DFT results

| Crystal | Case | Theory | Remark | Result |
|---|---|---|---|---|
| bare θ-TaN(0001), ending in Ta | surface Ta atom (bonded to 3 N, and to C of the adsorbate; level with the adsorbate-free surface's top heavy atom) beside reacted HCOOH (split into CH2O (on Ta) and O (on Ta)), surface coverage 1.12 nm⁻² | PBEsol ΔSCF on r2SCAN+rVV10 geometries | its lab check passed, but had no case like this; the surface is metastable, as it has a lower form; its calibration, in a metal, may not carry over; other products may be lower | binding energy of the Ta 4f7/2 photoemission line (zero at the Fermi level, calibrated using one measured line) 22.41 eV |
| adsorbate-free Ta (110) facet | surface Ta atom (bonded to 10 Ta, and to 2 O of the adsorbate; level with the adsorbate-free surface's top heavy atom) beside intact adsorbed hexafluoroacetylacetone (enol), surface coverage 0.81 nm⁻² | r2SCAN ΔSCF on r2SCAN+rVV10 geometries | its lab check passed, but had no case like this | binding energy of the Ta 4f7/2 photoemission line (zero at the Fermi level, calibrated using one measured line) 22.34 eV; Ta 4f7/2 relative binding energy (substrate line set to zero) 0.78 eV; Ta 4f7/2 initial-state shift vs. the substrate line 0.88 eV; ΔBE_final(Ta 4f7/2) vs. substrate peak -0.10 eV |